Calculated properties

Within r2SCAN+U, C-type FeP3O9 is found to have a m*_DOS (electrons) of 30 m_0, an effective density of states in the conduction band at 300 K of 4.1e+21 per cm³, an energy offset of the next same-spin conduction band of 0.00 eV, an effective mass of holes of 7.6 m_0, a density of states effective mass of holes of 7.4 m_0 and an effective DOS N_v (T = 300 K) of 5.1e+20 per cm³.
Within r2SCAN+rVV10, AlGaSeS (P3m1) is found to have a m*_DOS (electrons) of 1.4 m_0, an effective density of states in the conduction band at 300 K of 4e+19 per cm³, a gap to the next-higher conduction band of 0.97 eV, an effective mass of holes of 0.57 m_0, a density of states effective mass of holes of 1.4 m_0 and an effective DOS N_v (T = 300 K) of 4.3e+19 per cm³.
NaLiMoO4 (Cmcm) was studied in r²SCAN, where its m*_DOS (electrons) equals 7.1 m_0, its effective density of states in the conduction band at 300 K equals 4.8e+20 per cm³, its gap to the next-higher conduction band equals 0.04 eV, its effective mass of holes equals 3.1 m_0, its density of states effective mass of holes equals 4.7 m_0 and its effective DOS N_v (T = 300 K) equals 2.6e+20 per cm³.
Within r²SCAN, Ta9Pb12O20F29 (I4/m) is found to have a m*_DOS (electrons) of 5.6 m_0, an effective density of states in the conduction band at 300 K of 3.3e+20 per cm³, a gap to the next-higher conduction band of 0.00 eV, an effective mass of holes of 5.5 m_0, a density of states effective mass of holes of 7.5 m_0 and an effective DOS N_v (T = 300 K) of 5.2e+20 per cm³.
Within r2SCAN+rVV10, C12H8Br2O4S2 (C2/c) is found to have a m*_DOS (electrons) of 7.8 m_0, an effective density of states in the conduction band at 300 K of 5.5e+20 per cm³, a gap to the next-higher conduction band of 0.00 eV, an effective mass of holes of 1.6 m_0, a density of states effective mass of holes of 2.1 m_0 and an effective DOS N_v (T = 300 K) of 7.9e+19 per cm³.
Within r2SCAN+rVV10, YBaCsCl6 (P-31c) is found to have a m*_DOS (electrons) of 11 m_0, an effective density of states in the conduction band at 300 K of 9.1e+20 per cm³, a gap to the next-higher conduction band of 0.00 eV, an effective mass of holes of 14 m_0, a density of states effective mass of holes of 22 m_0 and an effective DOS N_v (T = 300 K) of 2.6e+21 per cm³.
Tb(HCO2)3 (R3m) was studied in r²SCAN, where its m*_DOS (electrons) equals 2.1 m_0, its effective density of states in the conduction band at 300 K equals 7.5e+19 per cm³, its gap to the next-higher conduction band equals 0.00 eV, its effective mass of holes equals 2.1 m_0, its density of states effective mass of holes equals 13 m_0 and its effective DOS N_v (T = 300 K) equals 1.2e+21 per cm³.
Fe2KCsCl8 (C2/m) was studied in r2SCAN+U+rVV10, where its m*_DOS (electrons) equals 17 m_0, its effective density of states in the conduction band at 300 K equals 1.8e+21 per cm³, its energy offset of the next same-spin conduction band equals 0.00 eV, its effective mass of holes equals 3.9 m_0, its density of states effective mass of holes equals 4.6 m_0 and its effective DOS N_v (T = 300 K) equals 2.5e+20 per cm³.